First-principles data

formula, space group, case, theory, electron affinity [eV]
YHOS (010), P21/m, 5.8 Å film, HISS, 1.68
Be2ZnTe3 (010), Cc, 12.2 Å film, HISS+SOC, 3.07